Computed values

| crystal | case | method | remark | result |
|---|---|---|---|---|
| short-circuited metal-insulator-metal stack (metal: Nb(110), insulator: wurtzite AlN(0001)) | 8 cation planes thick, bcc Nb strained to fit the film, abrupt single-domain model | PBEsol with a finer k-mesh on r²SCAN+rVV10 geometries | the same calculation in r2SCAN+rVV10 missed its lab check; includes any change in the interface's bonding | electron barrier change ΔΦn upon polarization switching (away from the electrode minus toward it) -0.47 eV |
| orthorhombic (Pca2_1) Hf0.5Zr0.5O2(001) ferroelectric capacitor with Mo(110) electrodes at zero bias | 8 cation planes thick, ordered alloy, at -2% biaxial strain, bcc Mo strained to fit the film, abrupt single-domain model, polarization counted from cubic fluorite | PBEsol with a finer k-mesh on r²SCAN+rVV10 geometries | the same calculation in r2SCAN+rVV10 missed its lab check; includes any change in the interface's bonding | electron barrier change ΔΦn upon polarization switching (away from the electrode minus toward it) -0.05 eV |
| orthorhombic (Pca2_1) Hf0.5Zr0.5O2(001) ferroelectric capacitor with W(110) electrodes at zero bias | 8 cation planes thick, ordered alloy, bcc W strained to fit the film, abrupt single-domain model, polarization counted from cubic fluorite, with 1/2 O added and 1/2 H added for each outermost cation at its top interface, at the bottom electrode | PBEsol with a finer k-mesh on r²SCAN+rVV10 geometries | the same calculation in r2SCAN+rVV10 missed its lab check; includes any change in the interface's bonding | electron barrier change ΔΦn upon polarization switching (away from the electrode minus toward it) -0.29 eV |
| short-circuited metal-ferroelectric-metal capacitor of P4mm BaTiO3(001) with SrO-terminated SrVO3(001) as the metal | 17 cation planes thick, ending in TiO2, cubic perovskite SrVO3 strained to fit the film, abrupt single-domain model | r²SCAN+rVV10 | this method missed its lab check; sensitive to spin; carriers spilled into the film in r2SCAN+rVV10, so barriers and fields reflect a pinned band edge, not the interface; includes any change in the interface's bonding | electron barrier change ΔΦn upon polarization switching (away from the electrode minus toward it) 0.61 eV; switching-induced shift of the electron injection barrier, extrapolated to a thick film (P away from minus toward the electrode) 0.83 eV; λ_eff 0.107 Å |